Computed values

Task: estimate the r2SCAN+D3(BJ) result for InAl2B5N8 [P3m1] (remark: doubtful).
Answer: average In-site bond length (3 nearest neighbors) 2.211 Å